First-principles data

1. AlAs1−xPx (x = 0.1875)/Al0.9375Ga0.0625As0.0625P0.9375 interface, strained to GaAs (001): HSE06 + spin-orbit coupling electron barrier from the first layer into the second -0.299 eV, hole barrier from the first layer into the second 0.207 eV, calculated first layer's gap 1.959 eV, calculated second layer's gap 1.867 eV